Y2Rh5ZnGa2 [P4/mbm] by r2SCAN meta-GGA -> EFG V_zz (Ga) -2.86 ×10²¹ V/m², asymmetry parameter η of the Ga EFG tensor 0.35, magnitude of the Ga quadrupole coupling constant 11.8 MHz, highest Ga NQR frequency 6.03 MHz
ordered Ta0.5Nb0.5Mn [P4/mmm] by r2SCAN meta-GGA -> EFG V_zz (Ta) 0.45 ×10²¹ V/m², asymmetry parameter η of the Ta EFG tensor 0.00, magnitude of the Ta quadrupole coupling constant 34.3 MHz, highest Ta NQR frequency 7.36 MHz, EFG V_zz (Nb) -0.18 ×10²¹ V/m², asymmetry parameter η of the Nb EFG tensor 0.00
Ru2Ir3Zn [P4/mmm] by r2SCAN meta-GGA -> EFG V_zz (Ru) -3.05 ×10²¹ V/m², asymmetry parameter η of the Ru EFG tensor 0.00, magnitude of the Ru quadrupole coupling constant 33.9 MHz, highest Ru NQR frequency 10.2 MHz, EFG V_zz (Zn) -3.41 ×10²¹ V/m², asymmetry parameter η of the Zn EFG tensor 0.00
Ba2V(BO3)2 [C2/m] by r2SCAN+U -> EFG V_zz (Ba) 16.5 ×10²¹ V/m², asymmetry parameter η of the Ba EFG tensor 0.05, magnitude of the Ba quadrupole coupling constant 94.3 MHz, highest Ba NQR frequency 47.2 MHz, EFG V_zz (V) 1.52 ×10²¹ V/m², asymmetry parameter η of the V EFG tensor 0.11
CsAc(TeO3)2 [C2/c] by r2SCAN meta-GGA -> EFG V_zz (Cs) -11.4 ×10²¹ V/m², asymmetry parameter η of the Cs EFG tensor 0.30, magnitude of the Cs quadrupole coupling constant 0.949 MHz, highest Cs NQR frequency 0.202 MHz, EFG V_zz (Ac) 20.5 ×10²¹ V/m², asymmetry parameter η of the Ac EFG tensor 0.85
CaCuGa [C2/m] by r2SCAN meta-GGA -> EFG V_zz (Ca) 0.94 ×10²¹ V/m², asymmetry parameter η of the Ca EFG tensor 0.36, magnitude of the Ca quadrupole coupling constant 0.924 MHz, highest Ca NQR frequency 0.196 MHz, EFG V_zz (Cu) 2.59 ×10²¹ V/m², asymmetry parameter η of the Cu EFG tensor 0.80
KBiHgS3 [P2_1/m] by r2SCAN+rVV10 -> EFG V_zz (K) 0.26 ×10²¹ V/m², asymmetry parameter η of the K EFG tensor 0.86, magnitude of the K quadrupole coupling constant 0.377 MHz, highest K NQR frequency 0.211 MHz, EFG V_zz (Bi) -29.7 ×10²¹ V/m², asymmetry parameter η of the Bi EFG tensor 0.10
KSrNpCl6 [P-31c] by r2SCAN+U -> EFG V_zz (K) 0.35 ×10²¹ V/m², asymmetry parameter η of the K EFG tensor 0.00, magnitude of the K quadrupole coupling constant 0.509 MHz, highest K NQR frequency 0.255 MHz, EFG V_zz (Sr) 2.82 ×10²¹ V/m², asymmetry parameter η of the Sr EFG tensor 0.00